crystal & space group & case & functional & calculated band gap [eV] & observed \\
\hline
rhombohedral Al$_3$BiO$_6$ & R3, no. 146 & - & hybrid DFT (HSE06) & 3.88 & - \\
trigonal Al$_4$SSe$_3$ & P3m1, no. 156 & on the lattice of Ga4Se3S & HSE06@PBE & 1.73 & - \\
tetragonal Cl$_6$GeSnTl$_2$ & P4/mmm, no. 123 & - & DFT-PBEsol & 0.00 & - \\
Ga2S3 & R-3c & - & DFT (r2SCAN) & 1.17 & Ga2S3 (Cc): band gap = 3.2 eV \\
Al4PAs3 & Pmm2 & -0.8% biaxial strain in the (001) plane & r2SCANh & 2.06 & - \\
trigonal Al$_7$Co$_4$Cu$_3$ & P3m1, no. 156 & +1.6% uniaxial strain along [11-20] & DFT-PBE & 0.00 & - \\
ClInPTa & - & sheet, +3% biaxial strain in its plane & DFT-PBE & 0.00 & - \\
NaCl-type HLi & - & +2% biaxial strain in the (001) plane, other dimensions held & HSE06@PBE & 3.79 & - \\